Calculated properties

## 2H-AlN, point defect Cr_Al, charge 0, spin 3/2, about Cs symmetry, nucleus: Al with 4 N at 1.89 to 1.90 Å, 3.13 Å from the atom with the most spin
r2SCAN on HSE06 geometries results
remark: the isotropic part lacks core polarization
²⁷Al Fermi contact coupling A_iso: 4.71 MHz
²⁷Al anisotropic hyperfine constant b (A∥ = a + 2b): 0.68 MHz

## α-Al₂O₃, point defect Ruᵢ, charge +1, spin 1/2, about Ci symmetry, nucleus: Al with 6 O at 1.82 to 1.99 Å, 3.73 Å from the atom with the most spin, mean of 2 alike
HSE06 results
remark: the isotropic part lacks core polarization
²⁷Al Fermi contact coupling A_iso: 9.27 MHz
²⁷Al anisotropic hyperfine constant b (A∥ = a + 2b): 1.05 MHz